formula  space group  case  functional  result
Cd$_{3}$Zn$_{3}$SSe$_{5}$  No. 156  -  PBE  lowest optical phonon at the zone centre (negative if imaginary) 24.06 cm⁻¹
Sc$_{5}$GaN$_{6}$  No. 12  -  PET-OMat-S (machine-learned potential)  shear modulus (Hill average) 125.9 GPa; Young's modulus (Hill average) 310.0 GPa; Poisson's ratio (Hill average) 0.231; longitudinal speed of sound in a polycrystal 8.806 km/s; transverse speed of sound in a polycrystal 5.208 km/s; elastic Debye temperature 765.8 K
InScN$_{2}$  No. 156  -1% biaxial strain in the (0001) plane  PET-MAD-S 1.6 (machine-learned potential)  volume 15 Å³/atom
In$_{2}$AsSb  No. 115  at 1.5 GPa  SevenNet-l3i5 (machine-learned potential)  lowest optical phonon at the zone centre (negative if imaginary) 33.57 cm⁻¹
Cs$_{4}$CdAsP  No. 160  -  PET-OMat-S+D3(BJ) (machine-learned potential)  bulk modulus 13 GPa
CsBaBr3  Pnma  -  HSE06@PBE  calculated smallest direct gap 5.512 eV
Cu2SeTe  P-6m2  -  SCAN  density of states within about 0.2 eV of the Fermi level 0.550 states/eV per atom; mean Fermi velocity 6.326 10⁵ m/s
Al$_{4}$SbAs$_{3}$  No. 25  -  PBE+D3(BJ)  energy of formation -0.3 eV/atom